Relaxed structures from a DFT study of these cases:
- MoCl5 adsorbed on a full inhibitor layer of octylphosphonic acid (bound by OctPO3H2 → PC8H18O3* + ½ H2; 5.9 per nm²) on bare Mo(110)
- the reaction [C8H17O3P]H* + MoCl5 → [C8H17O3P]MoCl4* + HCl at a full inhibitor layer of octylphosphonic acid (bound by OctPO3H2 → PC8H18O3* + ½ H2; 5.9 per nm²) on bare Mo(110)
- the reaction MoCl5 → MoCl4* + Cl* at a full inhibitor layer of octylphosphonic acid (bound by OctPO3H2 → PC8H18O3* + ½ H2; 5.9 per nm²) on bare Mo(110)
- MoCl5 adsorbed on a full inhibitor layer of octylphosphonic acid (bound by OctPO3H2 → PC8H18O3* + ½ H2; 5.9 per nm²), less one molecule per cell, on bare Mo(110)
- the reaction [C8H17O3P]H* + MoCl5 → [C8H17O3P]MoCl4* + HCl at a full inhibitor layer of octylphosphonic acid (bound by OctPO3H2 → PC8H18O3* + ½ H2; 5.9 per nm²), less one molecule per cell, on bare Mo(110)
- the reaction MoCl5 → MoCl4* + Cl* at a full inhibitor layer of octylphosphonic acid (bound by OctPO3H2 → PC8H18O3* + ½ H2; 5.9 per nm²), less one molecule per cell, on bare Mo(110)

They can include metastable forms and reference structures, such as a clean host or a free molecule. Learned potentials proposed many of the starting structures, and made any amorphous part.

A slab (C64Cl5H144Mo89O24P8, net moment 3 μB), relaxed in r2SCAN+rVV10 with the first 44 atoms held:
334
Lattice="12.9631 0 0 -6.1003 11.8623 0 0 0 35" pbc="T T F"
Mo 6.482 0 6
Mo 9.15 0.539 6
Mo 11.819 1.078 6
Mo 1.525 1.618 6
Mo 4.194 2.157 6
Mo 6.863 2.696 6
Mo 9.532 3.235 6
Mo -0.762 3.774 6
Mo 1.906 4.314 6
Mo 4.575 4.853 6
Mo 7.244 5.392 6
Mo -3.05 5.931 6
Mo -0.381 6.47 6
Mo 2.288 7.01 6
Mo 4.957 7.549 6
Mo 7.625 8.088 6
Mo -2.669 8.627 6
Mo 0 9.166 6
Mo 2.669 9.706 6
Mo 5.338 10.245 6
Mo -4.957 10.784 6
Mo -2.288 11.323 6
Mo 0 0 8.223
Mo 2.669 0.539 8.223
Mo 5.338 1.078 8.223
Mo 8.007 1.618 8.223
Mo 10.676 2.157 8.223
Mo 0.381 2.696 8.223
Mo 3.05 3.235 8.223
Mo 5.719 3.774 8.223
Mo 8.388 4.314 8.223
Mo -1.906 4.853 8.223
Mo 0.763 5.392 8.223
Mo 3.431 5.931 8.223
Mo 6.1 6.47 8.223
Mo 8.769 7.01 8.223
Mo -1.525 7.549 8.223
Mo 1.144 8.088 8.223
Mo 3.813 8.627 8.223
Mo 6.482 9.166 8.223
Mo -3.813 9.706 8.223
Mo -1.144 10.245 8.223
Mo 1.525 10.784 8.223
Mo 4.194 11.323 8.223
Mo 11.813 1.097 10.444
Mo 1.525 1.623 10.45
Mo 4.183 2.152 10.446
Mo 9.542 3.238 10.432
Mo 2.309 6.988 10.437
Mo -2.669 8.612 10.436
Mo -2.295 11.33 10.415
Mo 0.399 11.85 10.424
Mo 9.145 0.538 10.483
Mo 6.863 2.708 10.464
Mo -0.76 3.78 10.466
Mo 1.898 4.317 10.454
Mo 4.59 4.853 10.486
Mo 7.243 5.392 10.474
Mo -3.043 5.94 10.467
Mo -0.385 6.464 10.461
Mo 4.957 7.558 10.495
Mo 7.6 8.087 10.455
Mo 0.004 9.155 10.453
Mo 2.674 9.708 10.458
Mo 5.335 10.236 10.456
Mo -4.963 10.8 10.453
Mo 5.317 1.014 12.499
Mo 1.155 8.079 12.526
Mo -3.84 9.724 12.484
Mo -1.103 10.261 12.518
Mo 0.001 0.019 12.553
Mo 8.076 1.584 12.58
Mo 0.352 2.688 12.639
Mo 3.052 3.184 12.57
Mo 8.36 4.335 12.581
Mo -1.975 4.908 12.603
Mo 0.798 5.419 12.635
Mo 8.807 7.077 12.611
Mo 3.799 8.625 12.621
Mo 4.203 11.325 12.591
Mo 2.695 0.556 12.714
Mo 10.633 2.239 12.657
Mo 5.719 3.675 12.666
Mo 3.449 5.856 12.666
Mo 6.099 6.494 12.702
Mo -1.542 7.571 12.715
Mo 6.531 9.209 12.741
Mo 1.47 10.759 12.733
O 5.558 2.091 14.381
O -1.37 9.128 14.429
O 1.12 9.207 14.422
O -3.576 10.928 14.415
O 7.824 0.241 14.491
O 3.056 2.031 14.52
Cl 6.811 4.832 14.526
O -1.794 6.084 14.517
O 6.214 7.955 14.467
O 6.912 10.714 14.522
O 0.279 2.635 14.807
O 10.733 2.761 14.796
O 3.376 5.373 14.846
O 0.881 5.623 14.794
O 8.846 6.965 14.754
O 4.168 11.652 14.755
O 3.801 8.48 14.856
H -2.271 11.563 15.181
P 4.366 1.795 15.315
H 8.492 8.29 15.309
P -0.111 8.993 15.328
H 9.899 4.006 15.378
H 0.155 6.794 15.375
P -4.762 10.557 15.355
H 11.345 0.37 15.501
P -2.995 6.201 15.488
P 2.828 11.744 15.508
P -0.99 2.428 15.645
H 1.357 3.254 15.609
P 5.108 8.064 15.551
H 2.977 9.591 15.618
P 2.09 5.279 15.678
H 4.494 6.024 15.697
O 4.375 0.295 15.761
O 9.528 4.769 15.906
O -4.552 9.129 15.887
O -0.074 7.591 15.963
O 11.901 0.958 16.13
O 2.627 10.355 16.178
O 1.87 3.852 16.252
O 5.011 6.681 16.254
H 5.423 10.189 16.536
H 0.158 11.026 16.532
H 9.205 1.978 16.626
H 1.716 0.653 16.653
H 5.243 3.491 16.719
H -2.45 8.096 16.767
C -0.201 10.03 16.783
C 8.831 0.993 16.911
C 4.515 2.685 16.856
H -0.597 4.369 16.949
H 2.502 7.271 16.925
C 5.526 9.164 16.894
C -4.74 11.504 16.88
H 3.543 3.144 17.016
C -2.785 7.09 17.021
H -1.271 10.144 16.979
H 7.756 1.138 17.074
H 6.584 8.979 17.089
C -0.973 3.366 17.165
C 2.136 6.271 17.165
H -5.782 11.619 17.171
H 9.133 7.199 17.338
H 1.085 6.391 17.437
H 10.94 3.483 17.452
H -2.905 10.824 17.841
H 1.537 9.306 17.859
H 10.559 0.275 17.978
H -0.955 6.382 17.956
C 0.477 9.477 18.04
C -3.979 10.863 18.048
H 4.334 0.897 18.084
H 5.939 1.613 18.091
C 4.872 1.848 18.093
H 0.835 2.537 18.054
H 3.717 9.239 18.099
C 9.497 0.437 18.177
Cl 7.453 3.926 18.181
H 3.942 5.666 18.226
C -2.012 6.517 18.203
C 4.757 8.918 18.196
H -4.307 9.827 18.169
C -0.211 2.709 18.322
H 0.043 8.507 18.292
C 2.857 5.666 18.371
H 4.753 7.847 18.399
H 2.972 11.315 18.389
H -0.653 1.727 18.521
H 2.546 4.625 18.493
H -2.418 5.536 18.463
Cl 7.288 7.111 19.001
H 0.76 11.397 18.996
H -1.841 8.459 19.153
C 0.303 10.425 19.221
H 2.3 0.763 19.288
H 9.811 2.286 19.269
H 4.902 3.633 19.295
H 6.512 9.491 19.291
H 5.255 10.704 19.309
C -4.229 11.618 19.349
C 9.339 1.31 19.418
C 4.527 2.605 19.37
H 0.221 4.512 19.428
C -2.165 7.442 19.412
C 5.43 9.629 19.37
H -0.766 10.625 19.369
H 3.435 2.691 19.457
H -5.31 11.758 19.476
H 8.278 1.53 19.578
C -0.3 3.558 19.583
C 2.478 6.435 19.63
H -3.231 7.525 19.637
H 2.815 7.474 19.555
H 1.383 6.481 19.691
H -1.351 3.813 19.76
Mo 7.326 5.172 20.213
H 1.973 9.714 20.373
H 10.976 0.427 20.515
H 6.185 1.901 20.533
C 0.892 9.849 20.501
H -2.607 10.721 20.46
C 5.09 1.953 20.622
H -0.365 7.099 20.571
H -4.143 9.901 20.64
C -3.685 10.896 20.576
C 9.907 0.624 20.658
H 4.746 0.913 20.683
H 1.316 2.655 20.703
C -1.448 6.959 20.665
H 4.963 7.999 20.686
H 0.487 8.844 20.653
C 4.98 9.094 20.723
C 0.244 2.863 20.822
H -1.6 5.885 20.768
H 3.334 11.502 20.763
H -0.242 1.883 20.924
C 3.012 5.808 20.905
H 4.108 5.757 20.87
H 3.951 9.412 20.931
H 2.662 4.769 20.971
Cl 9.322 4.518 21.07
H 6.869 9.05 21.724
H 1.12 11.648 21.683
H 2.645 0.783 21.808
H 5.052 3.738 21.832
C 0.618 10.674 21.75
H -0.456 10.895 21.804
C 9.725 1.406 21.95
H 10.335 2.312 21.912
C 4.72 2.695 21.899
C -1.959 7.649 21.924
H -3.057 7.659 21.897
H -1.647 8.702 21.928
C 5.884 9.51 21.874
H 6.04 10.597 21.854
C -3.94 11.663 21.866
H 1.086 0.005 21.955
H 8.688 1.757 22.025
H 3.627 2.741 21.993
H 0.537 4.624 22.034
C 0.01 3.664 22.096
H 2.992 7.586 22.11
H -1.055 3.915 22.17
C 2.587 6.569 22.152
H 1.495 6.682 22.151
Cl 6.601 5.964 22.312
H 2.111 9.73 22.989
C 1.038 9.959 23.029
H -2.396 10.727 23.044
H 11.116 0.265 23.14
H 6.4 2.005 23.053
H 0.532 8.987 23.079
C -3.47 10.94 23.119
C 10.081 0.626 23.205
H 4.953 1.034 23.244
C 5.307 2.068 23.155
H -1.915 5.947 23.226
H -0.427 6.874 23.241
C -1.521 6.971 23.215
H 5.101 8.024 23.202
C 5.339 9.091 23.232
H -3.963 9.962 23.18
H 1.504 2.685 23.305
H 3.352 11.592 23.271
H -0.088 1.96 23.402
C 0.434 2.927 23.358
H 4.117 5.767 23.425
C 3.031 5.9 23.443
H 4.396 9.617 23.426
H 2.605 4.89 23.494
H 7.237 8.808 24.181
H 5.385 3.848 24.348
C 0.73 10.75 24.293
H -0.339 10.992 24.308
H 1.25 11.715 24.256
H 1.298 0.135 24.429
H 2.903 0.817 24.352
H 10.571 2.332 24.409
C 4.968 2.838 24.424
H -3.08 7.841 24.404
C 6.303 9.349 24.379
H 6.563 10.414 24.404
C -3.741 11.728 24.394
C 9.919 1.455 24.472
H 8.895 1.846 24.516
H 3.88 2.967 24.487
C -1.993 7.708 24.46
H -1.567 8.718 24.462
C 0.152 3.707 24.634
H 0.672 4.67 24.593
H 3.09 7.683 24.631
H -0.915 3.952 24.678
C 2.639 6.686 24.686
H 1.554 6.85 24.689
H 2.164 9.749 25.577
C 1.102 10.007 25.567
H 11.241 0.256 25.703
C 10.229 0.67 25.738
H 6.562 2.035 25.657
C 5.475 2.155 25.686
H 5.54 7.844 25.734
C 5.742 8.918 25.726
H 0.541 9.073 25.654
H -3.924 10.039 25.739
H -2.302 10.722 25.675
C -3.366 10.975 25.663
H 5.038 1.159 25.797
H -2.108 6.007 25.797
H -0.554 6.836 25.834
C -1.634 6.99 25.753
H 1.627 2.707 25.872
C 0.56 2.949 25.889
H 4.803 9.433 25.943
H 3.438 11.694 25.857
H 0.014 2.006 25.971
H 4.143 5.835 25.991
C 3.063 6 25.976
H 2.583 5.023 26.077
H 6.435 9.134 26.543
H 0.894 10.607 26.456
H 10.154 1.294 26.63
H 5.228 2.731 26.58
H -1.956 7.556 26.63
H -3.577 11.567 26.555
H 0.363 3.528 26.793
H 2.803 6.594 26.855

A slab (C64H144Mo88O24P8), relaxed in r2SCAN+rVV10 with the first 44 atoms held:
328
Lattice="12.9631 0 0 -6.1003 11.8623 0 0 0 35" pbc="T T F"
Mo 6.482 0 6
Mo 9.15 0.539 6
Mo 11.819 1.078 6
Mo 1.525 1.618 6
Mo 4.194 2.157 6
Mo 6.863 2.696 6
Mo 9.532 3.235 6
Mo -0.762 3.774 6
Mo 1.906 4.314 6
Mo 4.575 4.853 6
Mo 7.244 5.392 6
Mo -3.05 5.931 6
Mo -0.381 6.47 6
Mo 2.288 7.01 6
Mo 4.957 7.549 6
Mo 7.625 8.088 6
Mo -2.669 8.627 6
Mo 0 9.166 6
Mo 2.669 9.706 6
Mo 5.338 10.245 6
Mo -4.957 10.784 6
Mo -2.288 11.323 6
Mo 0 0 8.223
Mo 2.669 0.539 8.223
Mo 5.338 1.078 8.223
Mo 8.007 1.618 8.223
Mo 10.676 2.157 8.223
Mo 0.381 2.696 8.223
Mo 3.05 3.235 8.223
Mo 5.719 3.774 8.223
Mo 8.388 4.314 8.223
Mo -1.906 4.853 8.223
Mo 0.763 5.392 8.223
Mo 3.431 5.931 8.223
Mo 6.1 6.47 8.223
Mo 8.769 7.01 8.223
Mo -1.525 7.549 8.223
Mo 1.144 8.088 8.223
Mo 3.813 8.627 8.223
Mo 6.482 9.166 8.223
Mo -3.813 9.706 8.223
Mo -1.144 10.245 8.223
Mo 1.525 10.784 8.223
Mo 4.194 11.323 8.223
Mo 11.815 1.091 10.446
Mo 9.915 5.922 10.45
Mo -2.675 8.622 10.435
Mo -2.281 11.339 10.435
Mo 0.395 11.854 10.426
Mo 9.161 0.542 10.468
Mo 1.525 1.623 10.459
Mo 4.186 2.154 10.462
Mo 6.865 2.712 10.456
Mo 9.531 3.246 10.459
Mo -0.758 3.779 10.47
Mo 1.892 4.319 10.461
Mo 4.578 4.847 10.463
Mo 7.239 5.391 10.464
Mo -0.383 6.476 10.458
Mo 2.291 6.993 10.466
Mo 4.955 7.537 10.507
Mo 7.612 8.089 10.451
Mo 0.01 9.165 10.452
Mo 2.67 9.694 10.452
Mo 5.339 10.228 10.469
Mo -4.96 10.803 10.459
Mo 5.33 1.034 12.517
Mo -3.83 9.744 12.478
Mo 8.074 1.578 12.579
Mo 10.643 2.209 12.637
Mo 0.346 2.667 12.65
Mo 3.042 3.205 12.563
Mo 8.338 4.27 12.61
Mo -1.924 4.93 12.635
Mo 0.724 5.42 12.648
Mo 6.036 6.45 12.618
Mo 8.804 7.008 12.59
Mo -1.608 7.608 12.558
Mo 3.755 8.605 12.642
Mo -1.058 10.265 12.578
Mo 1.465 10.802 12.598
Mo 4.23 11.305 12.597
Mo 6.866 11.85 12.571
Mo 2.708 0.547 12.719
Mo 5.786 3.744 12.652
Mo 3.446 5.839 12.699
Mo 1.179 8.113 12.657
Mo 6.555 9.176 12.731
O 5.629 2.266 14.398
O 6.258 7.824 14.447
O -1.464 8.942 14.372
O 7.788 0.084 14.479
O -3.477 10.973 14.46
O 3.104 2.138 14.567
O 6.995 10.636 14.591
O 8.723 6.794 14.708
O 0.17 2.537 14.847
O 10.582 2.525 14.814
O 0.688 5.498 14.759
O 0.924 8.245 14.81
O 4.135 11.404 14.819
O 3.205 5.391 14.89
O 3.846 8.367 14.886
O -2.111 5.362 15.016
H 9.299 3.547 15.055
O 8.621 4.289 15.111
P 4.432 1.98 15.32
H 8.604 8.331 15.301
H -2.067 11.733 15.298
P 9.418 5.649 15.432
P -0.423 8.523 15.441
P -4.65 10.548 15.368
P 5.155 7.891 15.516
P 2.757 11.491 15.479
H 11.289 0.212 15.57
P -1.112 2.289 15.637
H 2.879 9.342 15.607
H 1.255 3.227 15.685
P 1.879 5.272 15.661
H 4.33 5.926 15.655
H -1.207 6.482 15.658
O 4.497 0.51 15.891
O -4.346 9.115 15.923
O 2.452 10.103 16.121
O 11.827 0.83 16.186
O 5.02 6.481 16.178
O -0.994 7.287 16.224
O 1.739 3.851 16.315
H 0.03 10.656 16.368
H 4.957 3.952 16.505
H 5.564 9.968 16.547
H 1.633 0.7 16.569
H 9.08 1.714 16.587
C -0.419 9.74 16.748
C 4.556 2.979 16.802
H 2.31 7.29 16.824
C 8.739 0.723 16.893
H -0.774 4.271 16.875
C 5.679 8.932 16.875
H -1.48 9.946 16.915
C -4.687 11.532 16.872
H 9.222 7.25 17.048
H 6.751 8.746 16.967
H 7.66 0.807 17.069
H 3.525 3.147 17.112
C -1.14 3.276 17.133
C 9.12 6.166 17.142
C 1.888 6.326 17.114
H -5.728 11.538 17.193
H 8.048 5.982 17.288
H 0.832 6.503 17.335
H 10.764 3.384 17.389
H 6.421 2.417 17.768
H -2.75 11.147 17.773
H 1.265 9.001 17.873
H 10.505 0.085 17.96
C 5.346 2.393 17.976
C -3.807 11.081 18.037
H 5.074 1.342 18.118
H 0.667 2.526 18.052
H -1.974 5.718 18.12
C 0.227 9.284 18.054
C 9.442 0.239 18.159
H 3.661 5.682 18.177
C 5.025 8.694 18.233
H 3.989 9.051 18.228
C -0.379 2.69 18.322
C 2.582 5.748 18.347
H -4.016 10.03 18.261
C 9.925 5.749 18.363
H 4.993 7.62 18.446
H -0.289 8.389 18.419
H 2.929 11.13 18.45
H 2.229 4.727 18.521
H -0.796 1.709 18.573
H 9.639 4.748 18.704
H 0.694 11.261 18.79
H 9.671 2.203 19.019
H 2.434 1.074 19.135
H -2.954 7.752 19.123
C 0.182 10.354 19.136
H 5.84 10.477 19.136
H 5.405 4.196 19.167
C 2.038 0.06 19.287
C 9.272 1.222 19.307
C 5.045 3.163 19.26
H -0.032 4.585 19.28
H 6.87 9.064 19.265
C 5.824 9.396 19.327
H -0.859 10.646 19.31
H 0.957 0.177 19.433
H 3.956 3.236 19.378
H 2.62 7.618 19.42
H 8.201 1.373 19.49
C -0.455 3.604 19.536
C -3.247 6.759 19.491
C 2.305 6.583 19.59
H 8.646 6.828 19.733
H -1.507 3.788 19.783
H 1.22 6.626 19.762
H 1.863 9.642 20.274
H 11.013 0.616 20.418
H 6.716 2.464 20.43
C 0.802 9.87 20.44
H -2.385 11.159 20.407
C 5.625 2.519 20.51
H -1.396 6.319 20.486
C -3.461 11.312 20.546
C 9.94 0.764 20.594
H 5.273 1.481 20.575
H 1.316 2.91 20.552
H 4.079 6.02 20.662
C -2.455 6.434 20.748
H 0.338 8.915 20.724
C 5.306 9.135 20.732
H -3.889 10.312 20.69
C 0.248 3.053 20.766
C 2.994 6.046 20.833
H 4.277 9.509 20.818
H 5.249 8.052 20.902
H 3.442 11.644 20.88
H -0.147 2.053 20.99
H 2.695 5.003 20.996
H -2.776 5.46 21.139
H 1.143 11.8 21.346
H 10.168 2.715 21.471
H -2.215 8.448 21.476
C 0.67 10.843 21.601
H 6.252 10.848 21.629
H 2.906 1.254 21.694
C 9.74 1.741 21.742
H 7.189 9.37 21.742
C 2.417 0.277 21.805
C 5.258 3.255 21.793
H 5.654 4.278 21.755
H 0.497 4.935 21.778
C -2.582 7.481 21.847
C 6.169 9.769 21.814
H -0.391 11.07 21.76
H 1.347 0.487 21.921
H 8.664 1.913 21.88
H 4.166 3.361 21.852
H 2.983 7.904 21.918
C 0.083 3.942 21.991
C 2.702 6.859 22.087
H -3.643 7.633 22.089
H -0.985 4.101 22.181
H 1.619 6.869 22.272
H 2.343 10.128 22.751
H 11.415 1.085 22.921
H -0.767 6.935 22.866
C 1.268 10.302 22.893
H 6.849 2.427 22.98
C 5.761 2.557 23.046
H -2.102 11.234 22.952
C 10.341 1.271 23.056
H 5.344 1.543 23.083
H 1.806 3.218 23.062
H 4.505 6.335 23.132
C -1.824 7.1 23.112
H 0.836 9.315 23.108
C -3.172 11.449 23.061
C 0.735 3.379 23.246
C 5.637 9.539 23.221
H -3.661 10.472 23.153
H 9.902 0.304 23.334
C 3.422 6.338 23.321
H 4.62 9.947 23.293
H 5.541 8.461 23.403
H 0.32 2.385 23.455
H 3.152 5.287 23.486
H -2.198 6.134 23.478
H 7.598 0.333 23.886
H 10.615 3.213 23.928
H -1.5 9.082 23.876
C 1.056 11.214 24.093
H 6.623 11.231 24.091
C 10.138 2.262 24.194
C -1.925 8.133 24.225
H -0.018 11.394 24.219
C 2.71 0.386 24.338
H 3.257 1.334 24.268
H 9.068 2.477 24.294
C 5.422 3.292 24.335
H 5.867 4.294 24.308
H 0.961 5.261 24.252
H 7.51 9.729 24.25
C 6.504 10.162 24.305
H 1.652 0.659 24.418
H 4.339 3.452 24.381
H 3.408 8.187 24.413
H -2.982 8.338 24.432
C 0.56 4.265 24.471
C 3.133 7.141 24.581
H -0.508 4.411 24.666
H 2.053 7.146 24.767
H -0.168 7.493 25.321
H 2.709 10.472 25.279
H 11.742 1.492 25.431
C 1.635 10.649 25.381
C 10.685 1.758 25.521
H 2.304 3.544 25.538
C -1.226 7.697 25.504
H -1.914 11.202 25.542
H 5.42 1.566 25.647
H 6.966 2.407 25.579
C 5.883 2.554 25.584
H 4.943 6.594 25.639
H 1.17 9.692 25.633
C -2.966 11.497 25.592
C 1.236 3.7 25.713
C 5.943 9.977 25.706
H -3.553 10.583 25.716
H 10.15 0.862 25.845
C 3.862 6.604 25.804
H 4.95 10.424 25.792
H -1.67 6.78 25.9
H 0.808 2.733 25.988
H 3.558 5.577 26.021
H 5.848 8.918 25.956
H 1.485 11.329 26.223
H 10.595 2.506 26.31
H -1.29 8.462 26.279
H 3.002 0.242 26.49
H 5.625 3.102 26.493
H 6.58 10.444 26.46
H 1.131 4.368 26.57
H 3.665 7.208 26.691
